Relaxed structures from a DFT study of W on Ag's site at the 1/2⟨110⟩ edge dislocation in Ag (Fm-3m)

They can include metastable forms and reference structures, such as a clean host or a free molecule. Learned potentials proposed many of the starting structures, and made any amorphous part.

The defect in the dipole's cell (Ag743W), relaxed in PBEsol with the first 502 atoms held:
744
Lattice="44.7243 0 0 0.0742 28.0606 2.4825 0 0 9.93" pbc="T T T"
Ag 2.851 1.278 0.74
Ag 17.828 1.309 0.727
Ag 5.831 1.37 0.713
Ag 8.823 1.406 0.7
Ag 11.834 1.407 0.698
Ag 14.84 1.382 0.706
Ag 21.371 8.113 0.733
Ag 41.619 1.02 0.801
Ag 23.794 1.052 0.793
Ag 44.594 1.149 0.772
Ag 20.813 1.187 0.76
Ag 2.205 8.219 0.763
Ag 18.615 8.267 0.823
Ag 4.942 8.344 0.886
Ag 15.89 8.344 0.969
Ag 7.666 8.354 1.034
Ag 10.408 8.318 1.119
Ag 13.159 8.323 1.093
Ag 7.291 3.689 1.427
Ag 10.323 3.689 1.405
Ag 13.361 3.683 1.412
Ag 16.388 3.652 1.448
Ag 22.384 3.413 1.539
Ag 1.283 3.509 1.516
Ag 19.396 3.549 1.497
Ag 4.277 3.631 1.471
Ag 39.812 10.262 1.542
Ag 28.304 3.215 1.581
Ag 31.247 3.175 1.585
Ag 34.188 3.17 1.587
Ag 37.128 3.201 1.586
Ag 25.353 3.294 1.567
Ag 40.073 3.27 1.574
Ag 43.03 3.377 1.551
Ag 25.702 10.288 1.553
Ag 22.903 10.407 1.585
Ag 42.62 10.367 1.566
Ag 0.684 10.513 1.605
Ag 20.121 10.562 1.635
Ag 3.462 10.659 1.667
Ag 6.243 10.733 1.748
Ag 17.342 10.686 1.708
Ag 0.55 17.631 1.697
Ag 3.353 17.748 1.724
Ag 20.268 17.665 1.696
Ag 6.171 17.817 1.743
Ag 14.646 17.824 1.748
Ag 17.464 17.769 1.726
Ag 9.02 10.729 1.817
Ag 11.79 10.718 1.832
Ag 14.562 10.723 1.789
Ag 8.997 17.844 1.758
Ag 11.822 17.844 1.761
Ag 8.808 5.973 2.09
Ag 11.844 5.965 2.076
Ag 14.892 5.957 2.115
Ag 17.975 5.896 2.209
Ag 5.738 5.956 2.161
Ag 41.464 5.625 2.344
Ag 23.972 5.651 2.331
Ag 44.409 5.737 2.311
Ag 21.005 5.773 2.288
Ag 2.676 5.865 2.253
Ag 29.819 5.511 2.363
Ag 32.726 5.492 2.366
Ag 35.631 5.503 2.367
Ag 38.542 5.545 2.361
Ag 26.904 5.562 2.354
Ag 43.964 12.809 2.443
Ag 7.437 27.154 2.445
Ag 10.408 27.176 2.444
Ag 13.383 27.163 2.445
Ag 21.567 12.853 2.458
Ag 2.026 12.96 2.481
Ag 18.78 12.996 2.5
Ag 4.818 13.067 2.527
Ag 43.249 26.849 2.509
Ag 22.306 26.885 2.501
Ag 1.503 26.981 2.479
Ag 19.326 27.015 2.471
Ag 4.472 27.089 2.455
Ag 16.354 27.112 2.452
Ag 7.614 13.105 2.576
Ag 10.404 13.104 2.605
Ag 13.193 13.098 2.594
Ag 15.985 13.076 2.55
Ag 1.839 20.052 2.575
Ag 4.688 20.14 2.578
Ag 18.983 20.08 2.573
Ag 7.549 20.188 2.581
Ag 10.413 20.203 2.584
Ag 13.275 20.193 2.583
Ag 16.134 20.155 2.579
Ag 1.36 1.215 3.238
Ag 4.34 1.331 3.207
Ag 19.32 1.252 3.226
Ag 7.325 1.394 3.187
Ag 10.328 1.41 3.181
Ag 13.339 1.399 3.183
Ag 16.335 1.353 3.197
Ag 31.307 7.837 3.17
Ag 34.17 7.833 3.171
Ag 25.595 7.933 3.179
Ag 28.447 7.867 3.174
Ag 37.033 7.854 3.174
Ag 39.893 7.911 3.177
Ag 22.768 8.042 3.195
Ag 42.737 8.008 3.181
Ag 0.821 8.142 3.21
Ag 25.282 0.993 3.289
Ag 40.134 0.966 3.295
Ag 22.304 1.118 3.26
Ag 43.105 1.082 3.269
Ag 19.987 8.192 3.252
Ag 3.578 8.291 3.299
Ag 0.601 15.26 3.319
Ag 20.211 15.298 3.324
Ag 17.251 8.322 3.375
Ag 6.304 8.363 3.445
Ag 3.395 15.386 3.351
Ag 17.415 15.407 3.36
Ag 6.198 15.457 3.383
Ag 9.004 15.478 3.409
Ag 11.808 15.476 3.415
Ag 14.612 15.46 3.395
Ag 0.195 22.325 3.434
Ag 3.134 22.431 3.405
Ag 20.63 22.358 3.43
Ag 6.052 22.502 3.391
Ag 8.961 22.537 3.387
Ag 11.866 22.54 3.388
Ag 14.774 22.515 3.392
Ag 17.692 22.455 3.404
Ag 14.527 8.338 3.522
Ag 9.034 8.334 3.572
Ag 11.785 8.315 3.603
Ag 5.781 3.67 3.93
Ag 8.806 3.692 3.894
Ag 11.843 3.686 3.887
Ag 14.876 3.675 3.91
Ag 23.871 3.349 4.037
Ag 41.549 3.32 4.047
Ag 44.516 3.442 4.017
Ag 20.892 3.481 4.002
Ag 2.778 3.575 3.977
Ag 17.894 3.609 3.955
Ag 24.3 10.341 4.05
Ag 41.218 10.309 4.035
Ag 26.83 3.249 4.058
Ag 29.776 3.19 4.066
Ag 32.718 3.168 4.068
Ag 35.658 3.181 4.069
Ag 38.599 3.23 4.064
Ag 44.016 10.436 4.065
Ag 21.511 10.482 4.09
Ag 2.073 10.59 4.115
Ag 18.733 10.634 4.151
Ag 4.852 10.708 4.189
Ag 15.952 10.715 4.233
Ag 1.949 17.695 4.195
Ag 18.868 17.723 4.195
Ag 4.76 17.789 4.216
Ag 7.584 17.835 4.234
Ag 10.41 17.846 4.244
Ag 13.234 17.837 4.239
Ag 16.056 17.802 4.22
Ag 22.225 24.591 4.223
Ag 43.327 24.556 4.23
Ag 1.575 24.684 4.197
Ag 19.252 24.716 4.192
Ag 4.529 24.784 4.176
Ag 7.472 24.844 4.168
Ag 16.298 24.805 4.175
Ag 10.412 24.866 4.168
Ag 13.353 24.854 4.169
Ag 7.633 10.738 4.27
Ag 10.406 10.721 4.314
Ag 13.175 10.72 4.3
Ag 16.433 5.937 4.64
Ag 7.278 5.972 4.6
Ag 10.327 5.968 4.559
Ag 13.363 5.963 4.571
Ag 19.499 5.839 4.736
Ag 4.199 5.92 4.693
Ag 28.363 5.532 4.842
Ag 31.273 5.498 4.847
Ag 34.178 5.494 4.849
Ag 37.086 5.52 4.848
Ag 25.441 5.602 4.827
Ag 40.001 5.581 4.837
Ag 22.495 5.708 4.795
Ag 42.932 5.678 4.812
Ag 1.173 5.801 4.769
Ag 42.57 12.736 4.909
Ag 22.96 12.776 4.922
Ag 0.633 12.886 4.944
Ag 2.988 27.04 4.948
Ag 5.954 27.127 4.931
Ag 14.869 27.143 4.93
Ag 17.839 27.069 4.942
Ag 8.922 27.17 4.926
Ag 11.896 27.174 4.927
Ag 20.174 12.93 4.96
Ag 3.421 13.022 4.986
Ag 17.383 13.045 5.007
Ag 6.216 13.094 5.035
Ag 20.397 20.026 5.048
Ag 44.739 26.916 4.976
Ag 20.815 26.952 4.968
Ag 9.01 13.107 5.078
Ag 11.798 13.101 5.087
Ag 14.588 13.092 5.058
Ag 0.425 19.994 5.052
Ag 3.261 20.101 5.06
Ag 17.561 20.123 5.059
Ag 6.118 20.168 5.062
Ag 8.981 20.199 5.065
Ag 11.844 20.201 5.067
Ag 14.705 20.178 5.064
Ag 44.594 1.149 5.736
Ag 20.813 1.187 5.725
Ag 2.851 1.278 5.705
Ag 17.828 1.309 5.692
Ag 5.831 1.37 5.678
Ag 8.823 1.406 5.665
Ag 11.834 1.407 5.663
Ag 14.84 1.382 5.671
Ag 29.877 7.848 5.654
Ag 32.739 7.832 5.652
Ag 35.602 7.84 5.655
Ag 27.019 7.895 5.659
Ag 38.464 7.878 5.658
Ag 24.177 7.982 5.667
Ag 41.318 7.954 5.66
Ag 21.371 8.113 5.698
Ag 44.147 8.07 5.673
Ag 2.206 8.219 5.728
Ag 41.619 1.02 5.766
Ag 23.794 1.052 5.758
Ag 18.615 8.267 5.788
Ag 21.605 15.224 5.789
Ag 43.932 15.184 5.784
Ag 1.997 15.329 5.818
Ag 4.796 15.429 5.849
Ag 18.814 15.36 5.824
Ag 4.942 8.344 5.851
Ag 15.89 8.344 5.934
Ag 16.013 15.44 5.86
Ag 7.601 15.472 5.88
Ag 10.407 15.479 5.898
Ag 13.21 15.471 5.89
Ag 1.668 22.382 5.9
Ag 19.157 22.411 5.897
Ag 4.594 22.471 5.879
Ag 7.507 22.523 5.871
Ag 10.414 22.542 5.87
Ag 13.32 22.531 5.872
Ag 16.231 22.489 5.879
Ag 7.666 8.354 5.999
Ag 10.408 8.318 6.084
Ag 13.159 8.323 6.058
Ag 4.277 3.631 6.436
Ag 7.291 3.689 6.392
Ag 10.324 3.689 6.37
Ag 13.361 3.683 6.378
Ag 16.388 3.652 6.413
Ag 28.304 3.215 6.546
Ag 25.353 3.294 6.532
Ag 40.073 3.27 6.54
Ag 22.384 3.413 6.504
Ag 43.03 3.377 6.516
Ag 1.283 3.509 6.481
Ag 19.396 3.549 6.462
Ag 25.702 10.289 6.518
Ag 39.812 10.262 6.507
Ag 42.62 10.367 6.531
Ag 31.247 3.175 6.55
Ag 34.188 3.17 6.552
Ag 37.128 3.201 6.55
Ag 22.903 10.407 6.55
Ag 0.684 10.512 6.57
Ag 20.121 10.562 6.6
Ag 3.462 10.659 6.632
Ag 8.942 24.859 6.65
Ag 6.243 10.733 6.713
Ag 17.343 10.687 6.673
Ag 0.55 17.631 6.662
Ag 3.353 17.748 6.689
Ag 20.268 17.665 6.661
Ag 6.171 17.817 6.708
Ag 8.997 17.844 6.723
Ag 11.822 17.844 6.725
Ag 14.646 17.824 6.713
Ag 17.464 17.769 6.691
Ag 0.092 24.622 6.695
Ag 3.054 24.738 6.667
Ag 20.736 24.657 6.689
Ag 6.001 24.819 6.653
Ag 14.825 24.834 6.654
Ag 17.773 24.765 6.664
Ag 11.883 24.864 6.651
Ag 9.02 10.73 6.781
Ag 11.79 10.718 6.797
Ag 14.563 10.723 6.754
Ag 11.843 5.965 7.041
Ag 5.738 5.956 7.126
Ag 8.807 5.973 7.055
Ag 14.893 5.957 7.08
Ag 2.676 5.865 7.218
Ag 17.974 5.896 7.174
Ag 29.819 5.511 7.328
Ag 32.726 5.492 7.331
Ag 35.631 5.503 7.332
Ag 38.542 5.546 7.326
Ag 26.904 5.562 7.319
Ag 41.464 5.625 7.309
Ag 23.972 5.651 7.296
Ag 44.409 5.737 7.276
Ag 21.005 5.773 7.252
Ag 43.964 12.809 7.408
Ag 21.567 12.853 7.423
Ag 2.026 12.96 7.446
Ag 1.503 26.981 7.444
Ag 19.326 27.015 7.436
Ag 4.472 27.089 7.42
Ag 16.354 27.112 7.416
Ag 7.437 27.154 7.41
Ag 10.408 27.176 7.409
Ag 13.383 27.163 7.411
Ag 18.78 12.996 7.465
Ag 4.818 13.067 7.492
Ag 7.614 13.105 7.541
Ag 15.985 13.076 7.515
Ag 1.839 20.052 7.54
Ag 4.688 20.14 7.543
Ag 18.983 20.08 7.538
Ag 7.549 20.188 7.546
Ag 10.413 20.203 7.549
Ag 13.275 20.193 7.548
Ag 16.134 20.155 7.544
Ag 43.249 26.849 7.474
Ag 22.306 26.885 7.466
Ag 10.404 13.104 7.57
Ag 13.192 13.098 7.559
Ag 10.327 1.41 8.146
Ag 13.339 1.398 8.148
Ag 31.307 7.837 8.135
Ag 34.17 7.833 8.136
Ag 25.595 7.933 8.144
Ag 28.447 7.867 8.139
Ag 37.033 7.854 8.139
Ag 39.893 7.911 8.141
Ag 42.737 8.008 8.146
Ag 22.304 1.118 8.225
Ag 43.105 1.082 8.234
Ag 1.36 1.215 8.203
Ag 4.34 1.331 8.172
Ag 19.32 1.252 8.191
Ag 7.325 1.394 8.152
Ag 16.335 1.353 8.162
Ag 22.768 8.043 8.16
Ag 0.821 8.142 8.175
Ag 19.987 8.192 8.217
Ag 25.282 0.993 8.254
Ag 40.134 0.966 8.26
Ag 3.578 8.291 8.264
Ag 17.251 8.322 8.34
Ag 0.601 15.26 8.284
Ag 20.211 15.298 8.289
Ag 3.395 15.386 8.316
Ag 17.414 15.407 8.325
Ag 6.198 15.457 8.348
Ag 6.304 8.363 8.41
Ag 9.004 15.478 8.374
Ag 11.808 15.476 8.38
Ag 14.612 15.46 8.36
Ag 0.196 22.325 8.399
Ag 3.134 22.43 8.37
Ag 20.63 22.358 8.395
Ag 6.052 22.502 8.356
Ag 8.961 22.537 8.352
Ag 11.866 22.54 8.353
Ag 14.774 22.515 8.357
Ag 17.692 22.455 8.369
Ag 9.034 8.333 8.537
Ag 14.527 8.338 8.487
Ag 11.785 8.315 8.568
Ag 2.778 3.575 8.942
Ag 17.894 3.609 8.92
Ag 5.782 3.67 8.895
Ag 8.805 3.692 8.86
Ag 11.843 3.686 8.852
Ag 14.877 3.675 8.874
Ag 26.83 3.249 9.023
Ag 29.776 3.19 9.031
Ag 32.718 3.168 9.033
Ag 35.658 3.181 9.034
Ag 38.599 3.23 9.029
Ag 23.871 3.349 9.002
Ag 41.55 3.319 9.012
Ag 44.516 3.442 8.982
Ag 20.893 3.481 8.967
Ag 24.3 10.341 9.015
Ag 41.218 10.309 9
Ag 44.016 10.436 9.03
Ag 21.51 10.483 9.055
Ag 2.073 10.59 9.08
Ag 18.732 10.634 9.116
Ag 4.529 24.783 9.141
Ag 7.472 24.844 9.133
Ag 16.298 24.805 9.14
Ag 10.413 24.866 9.133
Ag 13.353 24.854 9.134
Ag 4.852 10.708 9.154
Ag 7.633 10.737 9.235
Ag 15.952 10.715 9.198
Ag 1.949 17.695 9.159
Ag 18.868 17.723 9.159
Ag 4.761 17.789 9.18
Ag 7.584 17.835 9.198
Ag 10.41 17.847 9.208
Ag 13.234 17.837 9.203
Ag 16.056 17.802 9.184
Ag 22.225 24.591 9.188
Ag 43.327 24.556 9.195
Ag 1.575 24.684 9.162
Ag 19.252 24.716 9.157
Ag 10.405 10.721 9.279
Ag 13.175 10.721 9.265
Ag 10.328 5.968 9.524
Ag 13.363 5.963 9.535
Ag 16.434 5.937 9.606
Ag 7.278 5.973 9.566
Ag 1.173 5.801 9.734
Ag 19.5 5.839 9.701
Ag 4.199 5.92 9.658
Ag 28.363 5.532 9.807
Ag 31.273 5.498 9.812
Ag 34.178 5.494 9.814
Ag 37.086 5.52 9.813
Ag 25.441 5.602 9.792
Ag 40.001 5.581 9.802
Ag 22.495 5.708 9.76
Ag 42.932 5.678 9.777
Ag 42.57 12.736 9.874
Ag 22.961 12.776 9.887
Ag 0.633 12.886 9.909
Ag 20.174 12.93 9.925
Ag 44.739 26.916 9.94
Ag 2.988 27.04 9.912
Ag 20.815 26.952 9.932
Ag 5.954 27.127 9.895
Ag 14.869 27.143 9.894
Ag 17.839 27.069 9.906
Ag 8.921 27.17 9.89
Ag 11.896 27.174 9.892
Ag 3.421 13.022 9.951
Ag 17.383 13.045 9.972
Ag 6.216 13.094 10
Ag 9.01 13.106 10.043
Ag 14.588 13.092 10.023
Ag 0.425 19.994 10.016
Ag 20.397 20.026 10.012
Ag 3.261 20.101 10.024
Ag 17.561 20.123 10.023
Ag 6.118 20.168 10.026
Ag 8.981 20.199 10.029
Ag 11.844 20.201 10.031
Ag 14.705 20.178 10.028
Ag 11.798 13.101 10.052
Ag 29.877 7.848 10.619
Ag 32.739 7.832 10.617
Ag 35.602 7.84 10.62
Ag 27.019 7.895 10.624
Ag 38.464 7.878 10.623
Ag 24.177 7.982 10.632
Ag 41.318 7.954 10.625
Ag 44.147 8.07 10.638
Ag 43.932 15.184 10.748
Ag 21.605 15.224 10.753
Ag 1.997 15.329 10.782
Ag 4.796 15.429 10.813
Ag 16.014 15.439 10.824
Ag 18.814 15.36 10.788
Ag 7.601 15.472 10.844
Ag 4.595 22.471 10.843
Ag 7.507 22.523 10.835
Ag 10.414 22.542 10.834
Ag 13.32 22.531 10.836
Ag 16.231 22.489 10.843
Ag 10.406 15.479 10.862
Ag 13.21 15.471 10.854
Ag 1.668 22.382 10.864
Ag 19.158 22.411 10.861
Ag 3.054 24.739 11.631
Ag 6.002 24.819 11.617
Ag 14.825 24.834 11.618
Ag 17.773 24.765 11.628
Ag 8.943 24.859 11.614
Ag 11.883 24.864 11.615
Ag 0.092 24.622 11.659
Ag 20.736 24.657 11.653
Ag 26.767 0.945 0.817
Ag 29.74 0.879 0.826
Ag 32.713 0.856 0.828
Ag 35.684 0.87 0.829
Ag 38.652 0.924 0.822
Ag 28.518 10.22 1.53
Ag 31.34 10.195 1.512
Ag 34.165 10.19 1.51
Ag 36.99 10.206 1.525
Ag 39.709 17.345 1.584
Ag 25.835 17.373 1.586
Ag 23.055 17.515 1.653
Ag 42.489 17.479 1.653
Ag 30.032 19.707 2.202
W 32.772 19.705 2.166
Ag 35.515 19.695 2.201
Ag 32.761 12.56 2.336
Ag 35.564 12.561 2.347
Ag 27.292 19.696 2.345
Ag 38.255 19.673 2.344
Ag 27.155 12.61 2.386
Ag 29.959 12.572 2.351
Ag 38.372 12.588 2.378
Ag 24.356 12.706 2.421
Ag 41.174 12.672 2.41
Ag 24.565 19.806 2.484
Ag 40.982 19.773 2.485
Ag 40.267 26.725 2.539
Ag 25.292 26.753 2.534
Ag 43.75 19.925 2.555
Ag 21.797 19.96 2.551
Ag 31.275 26.628 2.573
Ag 34.291 26.622 2.574
Ag 37.286 26.647 2.566
Ag 28.277 26.664 2.563
Ag 31.375 14.941 3.15
Ag 34.161 14.936 3.148
Ag 28.583 14.95 3.188
Ag 36.953 14.933 3.184
Ag 25.787 15.012 3.244
Ag 39.75 14.984 3.239
Ag 28.252 0.907 3.307
Ag 31.226 0.865 3.308
Ag 34.199 0.86 3.31
Ag 37.171 0.891 3.31
Ag 22.998 15.145 3.286
Ag 42.54 15.106 3.281
Ag 23.613 22.232 3.483
Ag 41.937 22.198 3.487
Ag 26.66 22.116 3.566
Ag 38.892 22.091 3.568
Ag 29.726 22.076 3.653
Ag 32.778 22.052 3.674
Ag 35.828 22.063 3.653
Ag 29.996 17.311 3.95
Ag 32.772 17.345 3.891
Ag 35.548 17.299 3.948
Ag 27.108 10.247 4.022
Ag 29.929 10.206 4.001
Ag 32.752 10.191 3.992
Ag 35.577 10.196 3.998
Ag 38.403 10.227 4.015
Ag 27.221 17.332 4.028
Ag 38.323 17.309 4.025
Ag 24.441 17.437 4.104
Ag 41.103 17.403 4.103
Ag 21.662 17.593 4.16
Ag 43.882 17.557 4.161
Ag 31.264 24.348 4.35
Ag 37.323 24.35 4.317
Ag 28.236 24.368 4.315
Ag 40.336 24.427 4.272
Ag 25.22 24.456 4.267
Ag 34.297 24.343 4.351
Ag 31.405 19.724 4.631
Ag 34.143 19.719 4.63
Ag 28.664 19.69 4.747
Ag 36.884 19.674 4.746
Ag 28.556 12.583 4.849
Ag 31.36 12.564 4.823
Ag 34.163 12.559 4.821
Ag 36.969 12.567 4.843
Ag 39.773 12.623 4.877
Ag 25.754 12.651 4.886
Ag 25.942 19.739 4.905
Ag 39.606 19.711 4.905
Ag 23.194 19.885 5.006
Ag 42.354 19.85 5.009
Ag 26.783 26.701 5.033
Ag 38.779 26.678 5.037
Ag 23.798 26.817 5
Ag 41.759 26.784 5.007
Ag 29.774 26.643 5.054
Ag 32.783 26.622 5.057
Ag 35.791 26.632 5.055
Ag 29.98 14.94 5.646
Ag 32.768 14.94 5.622
Ag 35.556 14.929 5.643
Ag 27.186 14.973 5.699
Ag 38.35 14.951 5.694
Ag 41.146 15.039 5.743
Ag 24.392 15.073 5.749
Ag 26.769 0.943 5.782
Ag 29.739 0.882 5.792
Ag 32.713 0.858 5.795
Ag 35.685 0.872 5.794
Ag 38.651 0.922 5.786
Ag 22.112 22.297 5.933
Ag 43.438 22.262 5.937
Ag 40.425 22.138 6.006
Ag 25.125 22.168 6.002
Ag 28.202 22.085 6.101
Ag 37.351 22.066 6.102
Ag 31.262 22.068 6.157
Ag 34.295 22.061 6.156
Ag 31.388 17.318 6.397
Ag 34.155 17.313 6.397
Ag 28.517 10.22 6.494
Ag 31.34 10.193 6.476
Ag 34.165 10.188 6.475
Ag 36.991 10.206 6.489
Ag 28.614 17.314 6.467
Ag 36.929 17.298 6.465
Ag 39.712 17.345 6.548
Ag 25.831 17.373 6.55
Ag 23.054 17.515 6.618
Ag 42.49 17.479 6.618
Ag 23.72 24.521 6.726
Ag 41.834 24.488 6.732
Ag 29.748 24.349 6.818
Ag 32.781 24.342 6.838
Ag 35.812 24.338 6.819
Ag 26.722 24.403 6.776
Ag 38.835 24.38 6.779
Ag 32.774 19.715 7.117
Ag 30.028 19.7 7.172
Ag 35.52 19.689 7.171
Ag 27.156 12.612 7.35
Ag 29.959 12.57 7.315
Ag 32.762 12.555 7.3
Ag 35.565 12.56 7.311
Ag 38.371 12.59 7.343
Ag 27.306 19.698 7.312
Ag 38.242 19.676 7.311
Ag 24.356 12.706 7.387
Ag 41.174 12.671 7.375
Ag 24.573 19.807 7.445
Ag 40.975 19.774 7.446
Ag 43.744 19.926 7.521
Ag 21.803 19.961 7.517
Ag 31.278 26.633 7.537
Ag 34.288 26.627 7.538
Ag 37.284 26.646 7.529
Ag 28.28 26.663 7.526
Ag 40.269 26.726 7.506
Ag 25.291 26.754 7.501
Ag 31.374 14.935 8.112
Ag 34.161 14.93 8.11
Ag 28.583 14.948 8.156
Ag 36.953 14.932 8.152
Ag 25.788 15.013 8.206
Ag 39.749 14.985 8.201
Ag 42.539 15.107 8.248
Ag 28.253 0.905 8.272
Ag 31.226 0.865 8.274
Ag 34.199 0.859 8.276
Ag 37.169 0.89 8.275
Ag 22.998 15.146 8.253
Ag 23.608 22.231 8.443
Ag 41.942 22.197 8.448
Ag 26.658 22.117 8.533
Ag 38.894 22.092 8.536
Ag 29.745 22.069 8.625
Ag 32.778 22.064 8.636
Ag 35.81 22.056 8.626
Ag 30.001 17.309 8.911
Ag 32.772 17.311 8.869
Ag 35.542 17.298 8.909
Ag 27.107 10.247 8.986
Ag 29.929 10.205 8.966
Ag 32.752 10.188 8.957
Ag 35.577 10.195 8.963
Ag 38.404 10.227 8.978
Ag 27.222 17.33 8.989
Ag 38.322 17.307 8.987
Ag 24.442 17.438 9.071
Ag 41.102 17.405 9.07
Ag 21.663 17.594 9.124
Ag 43.881 17.558 9.125
Ag 40.337 24.426 9.239
Ag 25.219 24.456 9.234
Ag 31.262 24.347 9.314
Ag 34.3 24.341 9.315
Ag 37.325 24.347 9.282
Ag 28.234 24.365 9.279
Ag 31.406 19.707 9.635
Ag 34.141 19.701 9.635
Ag 28.663 19.686 9.721
Ag 36.884 19.669 9.72
Ag 28.555 12.579 9.814
Ag 31.36 12.563 9.787
Ag 34.163 12.559 9.785
Ag 36.97 12.563 9.809
Ag 39.773 12.624 9.841
Ag 25.755 12.652 9.851
Ag 25.942 19.738 9.864
Ag 39.606 19.711 9.864
Ag 23.197 19.886 9.973
Ag 42.351 19.851 9.976
Ag 29.775 26.643 10.016
Ag 32.783 26.622 10.023
Ag 35.79 26.632 10.017
Ag 26.785 26.7 9.997
Ag 38.776 26.678 10.001
Ag 23.798 26.817 9.966
Ag 41.759 26.784 9.972
Ag 29.981 14.939 10.614
Ag 32.768 14.937 10.591
Ag 35.555 14.929 10.611
Ag 38.35 14.95 10.659
Ag 27.187 14.972 10.664
Ag 41.144 15.04 10.708
Ag 24.394 15.074 10.713
Ag 22.111 22.297 10.9
Ag 43.439 22.262 10.904
Ag 40.434 22.136 10.969
Ag 25.118 22.166 10.965
Ag 31.303 22.044 11.141
Ag 34.251 22.038 11.14
Ag 28.202 22.083 11.061
Ag 37.351 22.064 11.062
Ag 28.616 17.313 11.43
Ag 31.394 17.337 11.369
Ag 34.15 17.332 11.369
Ag 36.928 17.296 11.428
Ag 26.725 24.4 11.739
Ag 38.832 24.376 11.742
Ag 23.72 24.521 11.692
Ag 41.834 24.488 11.698
Ag 29.748 24.348 11.774
Ag 32.78 24.349 11.802
Ag 35.811 24.335 11.776
